Computed values

- H_Al in Al3Ta(110) (Al termination, depth 1.1 Å), H sits at the side of the vacancy, whose formation is included: BEEF-vdW on rescaled rev-vdW-DF2 geometries (remark: the same calculation in rev-vdW-DF2 missed its lab check on pure metals) substitution energy (H taken from gaseous ½ H2, Al returned to solid Al) 1.96 eV, segregation energy (from the like site 4.0 Å deep, negative if this site is favored) -0.04 eV
- beta-Ga2O3, C_i, charge +3, spin 1/2, about Cs symmetry, nucleus: O with 1 C at 1.35 Å and 1 Ga at 1.96 Å, 1.35 Å from the atom with the most spin: HSE (remark: this charge is never the stable one) net p spin on the atom (in its PAW sphere) 0.040 electrons
- SiO2 (amorphous, surface OH: 4.1 nm⁻²), band of the C-H stretch of CH bonded to two C (5 modes per cell) at the reacting site after the step O-H* + SiPh(OMe)3 → O-SiPh(OMe)2* + MeOH, 1.5 nm² supercell: rev-vdW-DF2 (remark: one small patch, and a learned potential made the glass; the product may have lower forms) mean length of the stretching bonds 1.095 Å
- reaction CHCHC(O)CHCHC* + O* → CCHCHC(O)CHC* + OH* on the Mo(110) surface: rev-vdW-DF2 (remark: this method missed its lab check) activation barrier from the separately adsorbed reactants 1.57 eV
- gaseous TaCl, name: tantalum monochloride: ωB97M-V//ωB97X-D3(BJ) (remark: not checked against measurements; a ground state's spin is unsure) vertical electron affinity 1.00 eV, adiabatic electron affinity 1.12 eV
- GaN(10-10), bare before modification, with each of 1.0 N per nm² replaced by 3 Cl, surface unit cell of 0.99 nm²: r²SCAN+rVV10 number of broken back bonds in the cell 0.0
- HfC (hafnium carbide) (No. 225), V_C–H complex, H adjacent to 6 Hf: RPBE on rescaled r²SCAN geometries (remark: not checked against measurements) binding energy of interstitial H to the vacancy (positive if they attract, without zero-point energy) 1.59 eV, binding energy of interstitial H to the vacancy (positive if they attract, with zero-point energy from r2SCAN) 1.76 eV
- NiI2 on Ni/Si-terminated NiSi(111): detailed balance with unit sticking on r²SCAN+rVV10//rev-vdW-DF2 (remark: the same calculation in rev-vdW-DF2 missed its lab check on binding energies; some starts fell apart, so it may be short-lived) log10 of the desorption rate constant in s⁻¹ (200 °C) -26.0, log10 of the desorption rate constant in s⁻¹ (300 °C) -18.5, log10 of the desorption rate constant in s⁻¹ (400 °C) -13.3
- Cu (No. 225), pair of substitutional phosphorus atoms on the Cu sublattice, cell with 108 lattice sites, actual separation 4.42 Å, nominal site separation 4.37 Å, 2 mutual host neighbours: r²SCAN (remark: this method missed its lab check on indium's pairs in Cu and Ag) binding energy (positive if they attract) -0.047 eV
- Bi-doped Si (Fd-3m, 7.7×10²⁰ cm⁻³, 1.56 at.% substitutional Bi), without spin-orbit coupling, periodic arrangement of neutral dopant atoms, undoped bulk r2SCAN cell dimensions: TASK on r²SCAN geometries (remark: the same calculation in HSE06 missed its lab check) calculated change in the band gap on doping (between the host-like band edges) -0.089 eV
- Ru(C2H5)(CO)2* → Ru(C2H5)(CO)* + CO* on Ru(10-15): RPBE//rev-vdW-DF2 (remark: the top lies below the separated reactants or products) activation barrier from the adsorbed reactant -0.08 eV
- bare Al(111), Si atom (in C2H6Si; bonded to 2 C, and to 2 Al of the surface) of the adsorbed product of the step SiMe3* → SiMe2* + Me* (earlier: SiMe3(NMe2) dissociates at its bond to NMe2), coverage 0.91 per nm²: PBEsol ΔSCF on r²SCAN+rVV10 geometries (remark: not checked against measurements; the product may have lower forms) core-level Si 2p3/2 binding-energy shift (relative to Si bonded to N and 3 C in gaseous SiMe3(NMe2), after adding the adsorbate-free surface's work function) -2.46 eV
- gaseous IrCl2Br⁺, quartet, cation of: bromodichloroiridium: r²SCAN-D4//ωB97X-D3(BJ) (remark: a ground state's spin is unsure) electronic energy of the doublet relative to the quartet 0.06 eV
- the transition state of the gas-phase ligand exchange MoO2Br2 + Si2H6 → MoH(O)2Br + SiH3SiH2Br, singlet path: ωB97X-D3(BJ) Mo-Br distance (breaking bond) 2.63 Å, Mo-Br Mayer bond order (breaking bond) 0.60, Si-H distance (breaking bond) 1.74 Å, Si-H Mayer bond order (breaking bond) 0.37, Mo-H distance (forming bond) 1.77 Å, Mo-H Mayer bond order (forming bond) 0.52
- wurtzite GaN with Ca on 25% of the cation sites and Zr on 25% of the cation sites, stress-free, one quasi-random Ga24Ca12Zr12N48 cell: GGA-PBEsol (remark: not checked against measurements) longitudinal sound speed along c at open circuit 5.89 km/s
- gas-phase dissociation RhCp(C2H4) → RhCp + C2H4: PBE0-D3(BJ)//ωB97X-D3(BJ) (remark: not checked against measurements) bond dissociation energy at 0 K 1.85 eV